First-principles data

PET-OMat-S (machine-learned potential) gives Ba1 Ca1 Ni1 [P2_1/m, monoclinic] an atomic volume of 35.1 A^3/atom.

N12 predicts that the Ni5 Pd1 (11-20) surface [P-6m2, hexagonal] (6.3 Å film) has a theoretical VBM–CBM gap of 0.00 eV.

r²SCAN predicts that a Te dopant on an As site (site 3 of 3) in Al1 As3 Ga2 [Cc, monoclinic] (1 in 24) (remark: doubtful) has a substitutional energy of 1.30 eV.

r2SCAN+SOC gives the (110) surface of Cu2HgGeSe2Te2 [Fmm2] (6.0 Å film) an electron affinity of 4.58 eV.

r²SCAN predicts that the F1 K2 N2 (010) surface [C2/m, monoclinic] (7.6 Å film) has a work function of 1.03 eV.

HSE03 predicts that the Ag1 In5 Mg4 (110) surface [P4/mmm, tetragonal] (4.5 Å film) (remark: doubtful: it includes the strain energy of another functional's geometry) has a surface energy σ of 0.62 J m-2.

PET-OMAD-S (machine-learned potential) gives a Hf dopant on an Y site (8-fold site) in Si3 Y5 [P6_3/mcm, hexagonal] (1 in 20) a substitutional energy of 0.31 eV.

MACE-MPA-0+D3(BJ) (machine-learned potential) gives a neutral vacant Sr site in Cs1 Nb3 O10 Sr2 [P4/mmm, tetragonal] (32-atom cell, from the pure elements) a defect formation energy of 8.29 eV.